First-principles data

Cs4EuSn3Se9 (space group R3) by r2SCAN+rVV10 → energy of formation -1.2 eV per atom
RbCd3V3O11 (space group P21/c) by r²SCAN → energy of formation -2.2 eV per atom
cubic Ba$_4$O$_{12}$Pa$_3$V (space group No. 229) by r²SCAN → energy of formation -3.4 eV per atom
monoclinic F$_5$GaPb (space group No. 15) by r²SCAN → energy of formation -2.7 eV per atom
triclinic AuBr$_6$Se$_2$ (space group No. 2) by r2SCAN+rVV10 → energy of formation -0.1 eV per atom
tetragonal AgHfNSc$_2$ (space group No. 123) by r²SCAN → energy of formation -0.9 eV per atom
trigonal F$_{14}$Hg$_3$Na$_6$ (space group No. 143) by r²SCAN → energy of formation -2.2 eV per atom
trigonal Cl$_6$CsLiRu (space group No. 149) by r2SCAN+rVV10 → energy of formation -1.4 eV per atom
BiRhGeO6 (space group P-31c) by r²SCAN → energy of formation -1.2 eV per atom
Mg5Pd2AuIn2 (space group P4/mbm) by r²SCAN → energy of formation -0.4 eV per atom
orthorhombic ClN$_3$Nd$_6$S$_4$ (space group No. 62) by r²SCAN → energy of formation -2.1 eV per atom
tetragonal LaPPd$_2$Pt (space group No. 129) by r²SCAN → energy of formation -1.1 eV per atom
monoclinic Ga$_2$Na$_2$O$_2$SSe (space group No. 6) by r²SCAN → energy of formation -1.6 eV per atom
SrCo(SeO4)2 (space group R-3) by r2SCAN+U → energy of formation -1.4 eV per atom
Na3MnH8 (space group I-42m) by r²SCAN → energy of formation -0.2 eV per atom
La5N4F (space group Immm) by r²SCAN → energy of formation -1.9 eV per atom